First-principles data

## CuGeAsTe (space group C2/m), (001) surface
the study of adsorption in HSE06 (starting from r2SCAN+rVV10's structures) results
HSE06 adsorption energy of COOH: -0.61 eV
HSE06 adsorption energy of HCOO: -0.54 eV
adsorption energy of COOH relative to that of HCOO at the HSE06 level: -0.07 eV

## AlGaNi$_2$ (space group Fm$\bar{3}$m), (110) face
the study of adsorption in HSE06 (starting from r2SCAN's structures) results
HSE06 adsorption energy of COOH: -1.16 eV
HSE06 adsorption energy of HCOO: -1.54 eV
adsorption energy of COOH relative to that of HCOO at the HSE06 level: 0.38 eV